Simulation summary

a learned potential, on a structure that the potential relaxed and DFT didn't gives Ta2IrN (space group No. 187) a volume of the MLFF-optimized structure without DFT optimization of 13.32 Å3/atom, a ΔE_f with both energy and relaxation from an ML potential instead of DFT of -0.770 eV/atom and an energy relative to competing phases from a machine-learning potential, on a geometry optimized with the potential but not with DFT of 184 meV/atom.
a learned potential, on a structure that the potential relaxed and DFT didn't gives Hg4CdGa2S2Cl6 (space group P-1) a volume of the MLFF-optimized structure without DFT optimization of 26.73 Å3/atom, a ΔE_f with both energy and relaxation from an ML potential instead of DFT of -0.858 eV/atom and an energy relative to competing phases from a machine-learning potential, on a geometry optimized with the potential but not with DFT of 48 meV/atom.
a learned potential, on a structure that the potential relaxed and DFT didn't predicts that Bi2MgTe4 (space group Fd-3m) has a volume of the MLFF-optimized structure without DFT optimization of 35.59 Å3/atom, a ΔE_f with both energy and relaxation from an ML potential instead of DFT of -0.335 eV/atom and an energy relative to competing phases from a machine-learning potential, on a geometry optimized with the potential but not with DFT of 103 meV/atom.
a learned potential, on a structure that the potential relaxed and DFT didn't gives Ca2CuSiSe (space group No. 194) a volume of the MLFF-optimized structure without DFT optimization of 22.28 Å3/atom, a ΔE_f with both energy and relaxation from an ML potential instead of DFT of -1.111 eV/atom and an energy relative to competing phases from a machine-learning potential, on a geometry optimized with the potential but not with DFT of 45 meV/atom.
a learned potential, on a structure that the potential relaxed and DFT didn't gives Cu6In7N6 (space group No. 115) a volume of the MLFF-optimized structure without DFT optimization of 14.85 Å3/atom, a ΔE_f with both energy and relaxation from an ML potential instead of DFT of 0.054 eV/atom and an energy relative to competing phases from a machine-learning potential, on a geometry optimized with the potential but not with DFT of 110 meV/atom.
a learned potential, on a structure that the potential relaxed and DFT didn't predicts that NiBeB (space group No. 63) has a volume of the MLFF-optimized structure without DFT optimization of 8.04 Å3/atom, a ΔE_f with both energy and relaxation from an ML potential instead of DFT of -0.145 eV/atom and an energy relative to competing phases from a machine-learning potential, on a geometry optimized with the potential but not with DFT of 172 meV/atom.
a learned potential, on a structure that the potential relaxed and DFT didn't gives NaLiLu2Si4O12 (space group No. 88) a volume of the MLFF-optimized structure without DFT optimization of 10.03 Å3/atom, a ΔE_f with both energy and relaxation from an ML potential instead of DFT of -3.229 eV/atom and an energy relative to competing phases from a machine-learning potential, on a geometry optimized with the potential but not with DFT of 99 meV/atom.
a learned potential, on a structure that the potential relaxed and DFT didn't predicts that NaCa2Mg5AlP6 (space group No. 156) has a volume of the MLFF-optimized structure without DFT optimization of 21.22 Å3/atom, a ΔE_f with both energy and relaxation from an ML potential instead of DFT of -0.946 eV/atom and an energy relative to competing phases from a machine-learning potential, on a geometry optimized with the potential but not with DFT of 55 meV/atom.
a learned potential, on a structure that the potential relaxed and DFT didn't predicts that Sr2NbWO5N (space group No. 47) has a volume of the MLFF-optimized structure without DFT optimization of 12.68 Å3/atom, a ΔE_f with both energy and relaxation from an ML potential instead of DFT of -2.603 eV/atom and an energy relative to competing phases from a machine-learning potential, on a geometry optimized with the potential but not with DFT of 71 meV/atom.
a learned potential, on a structure that the potential relaxed and DFT didn't gives Mo2Tc2N (space group R-3m) a volume of the MLFF-optimized structure without DFT optimization of 12.85 Å3/atom, a ΔE_f with both energy and relaxation from an ML potential instead of DFT of -0.114 eV/atom and an energy relative to competing phases from a machine-learning potential, on a geometry optimized with the potential but not with DFT of 69 meV/atom.
a learned potential, on a structure that the potential relaxed and DFT didn't gives LiSn2 (space group P6/mmm) a volume of the MLFF-optimized structure without DFT optimization of 23.40 Å3/atom, a ΔE_f with both energy and relaxation from an ML potential instead of DFT of -0.176 eV/atom and an energy relative to competing phases from a machine-learning potential, on a geometry optimized with the potential but not with DFT of 61 meV/atom.
a learned potential, on a structure that the potential relaxed and DFT didn't gives GeOsS2 (space group P-1) a volume of the MLFF-optimized structure without DFT optimization of 17.72 Å3/atom, a ΔE_f with both energy and relaxation from an ML potential instead of DFT of -0.250 eV/atom and an energy relative to competing phases from a machine-learning potential, on a geometry optimized with the potential but not with DFT of 140 meV/atom.
a learned potential, on a structure that the potential relaxed and DFT didn't predicts that Tl2In3 (space group No. 220) has a volume of the MLFF-optimized structure without DFT optimization of 28.85 Å3/atom, a ΔE_f with both energy and relaxation from an ML potential instead of DFT of 0.141 eV/atom and an energy relative to competing phases from a machine-learning potential, on a geometry optimized with the potential but not with DFT of 143 meV/atom.
a learned potential, on a structure that the potential relaxed and DFT didn't predicts that Sc2Ir5Ge (space group No. 55) has a volume of the MLFF-optimized structure without DFT optimization of 14.84 Å3/atom, a ΔE_f with both energy and relaxation from an ML potential instead of DFT of -0.735 eV/atom and an energy relative to competing phases from a machine-learning potential, on a geometry optimized with the potential but not with DFT of 7 meV/atom.
a learned potential, on a structure that the potential relaxed and DFT didn't gives TmCoTe (space group F-43m) a volume of the MLFF-optimized structure without DFT optimization of 19.80 Å3/atom, a ΔE_f with both energy and relaxation from an ML potential instead of DFT of -0.811 eV/atom and an energy relative to competing phases from a machine-learning potential, on a geometry optimized with the potential but not with DFT of 224 meV/atom.
a learned potential, on a structure that the potential relaxed and DFT didn't predicts that Ir2SnGe (space group No. 59) has a volume of the MLFF-optimized structure without DFT optimization of 17.20 Å3/atom, a ΔE_f with both energy and relaxation from an ML potential instead of DFT of -0.294 eV/atom and an energy relative to competing phases from a machine-learning potential, on a geometry optimized with the potential but not with DFT of 34 meV/atom.